Q: What does Boltzmann equation in r²SCAN give for wurtzite-stannite Cu2ZnGeS4 [Pmn21]?
A: The off-diagonal share of the lattice thermal conductivity at 300 K from r2SCAN Boltzmann transport is 2.01 %, the lattice thermal conductivity anisotropy ratio κ_max/κ_min at 300 K (BTE, r2SCAN) is 1.22, the r2SCAN BTE phonon thermal conductivity κph in the direction of poorest heat conduction at 300 K is 7.64 W/(m·K), the ⟨Γ/ω⟩ (phonon BTE, r2SCAN, 300 K) is 2.62 % and the r²SCAN-calculated mean κph at 300 K is 8.65 W/(m·K).

Task: estimate the r2SCAN result for a (331)-oriented surface of caesium aluminate (CsAlO₂) [#227].
Answer: γ_surf 1.13 J/m²